First-principles data

Task: estimate the r²SCAN+SOC result for the (110) surface of La3Ag2Zn (P4/mmm) (10.6 Å film).
Answer: work function Φ 2.87 eV

Q: What does PBEsol+SOC give for Zn substituting for Co in BaCo2Ge2 (I4/mmm) (25% Zn)?
A: The DOS near EF (about ±0.4 eV) is 0.742 states/eV per atom, the net μ_spin per cell is 1.337 μ_B, the largest local spin magnetic moment μ_spin is 0.649 μ_B and the maximum absolute local orbital moment is 0.063 μ_B.

Task: estimate the PBEsol result for the (100) surface of YCoSb2 (P4/nmm) (8.5 Å film).
Answer: total magnetic moment per atom 0.08 μB per atom

Task: estimate the r2SCAN result for a (100)-oriented surface of tetragonal ZnAgPO4 (I-4) (7.7 Å thick film).
Answer: valence band maximum below the vacuum level 7.12 eV

Q: What does HSE06 give for the Ge_{Si} defect in tetragonal U3Si (25% Ge-doped)?
A: The DOS near EF (about ±0.4 eV) is 1.101 states/eV per atom.

Task: estimate the AM05 result for tetragonal Ga2Zr2La (I4/mmm) (remark: doubtful: it includes the strain energy of another functional's geometry).
Answer: heat of formation -0.43 eV atom⁻¹

Q: What does r²SCAN+D3(BJ) give for the S_{i} (q = 0) defect in trigonal Pt5S3Se6Te (P3m1) (45-atom host supercell, chemical potentials taken from the elemental phases)?
A: The ΔEf is 0.76 eV.

Task: estimate the OFR2 result for As substituting for Se (site 3 of 3) in Cd4Se3Te (Pm) (1 in 12) (remark: doubtful: it includes the strain energy of another functional's geometry).
Answer: energy of substitution 1.98 eV